Computed values

With optB86b-vdW on r²SCAN geometries, we obtain for interstitial W in NiSi2 [Fm-3m] (remark: not checked against measurements) a solution energy (against bulk W) of 0.85 eV.